First-principles data

According to r²SCAN, cubic Ta6RuCo [Pm-3, No. 200] has a density of 15.64 g/cm³, a mean distance to the nearest neighbour of 2.620 Å, a lattice constant a of 5.095 Å and a mean distance from the Ta site to its 14 nearest neighbours of 2.961 Å.

At the SevenNet-l3i5+D3(BJ) (machine-learned potential) level, rhombohedral CaBi2S4 [R-3m, No. 166] shows a shear modulus (Hill average) of 23.00 GPa, a Young's modulus (Hill average) of 58.22 GPa, an elastic constant C11 of 83.59 GPa, an elastic constant C12 of 27.81 GPa, an elastic constant C13 of 27.04 GPa and an elastic constant C33 of 51.65 GPa.

According to PBEsol, rhombohedral ordered Cd0.25Zn0.75O [R-3m, No. 166] has a formation energy of -1.3 eV per atom.

At the HSE06 level, TiTaPtAl3 [Amm2] shows a formation energy of -0.6 eV per atom.

At the r²SCAN level, B7N4Sb3 [I-4m2] shows a computed band gap of 0.0 eV.

According to PBEsol, CdZrN2 [R-3m] has an elastic constant C33 of 278.1 GPa, an elastic constant C44 of 24.66 GPa and a Poisson's ratio (Hill average) of 0.347.

At the r²SCAN level, orthorhombic MgLaAuZn [Imm2, No. 44] shows a density of states within about 0.4 eV of the Fermi level of 0.524 states/eV per atom and a highest zone-centre vibration of the computed cell of 187.6 cm⁻¹.

According to PBEsol, rhombohedral ScNaSe2 [R3m, No. 160] has a static dielectric constant of 15.